| formula | case | theory | result |
|---|---|---|---|
| one Cl atom on free-standing graphene with a divacancy whose 4 rim atoms each carry one H | at the transition state for passing through | RPBE-D3(0) on r2SCAN+rVV10 geometries | net spin magnetisation 0.99 μ_B |
| c-BN | Ti atom occupying a B lattice site, charge 0, spin 1/2, about D2d symmetry, nucleus: B with 4 N at 1.56 Å, 3.62 Å from the atom with the most spin, mean of 2 alike | DD-PBE0 on HSE06 geometries | isotropic component of the boron-11 hyperfine interaction 0.00 MHz; A_dip(¹¹B) (A∥ = A_iso + 2A_dip) 0.51 MHz; boron-11 quadrupole coupling constant (QCC) -0.05 MHz; net unpaired spin inside the atomic Voronoi polyhedron 0.000 electrons |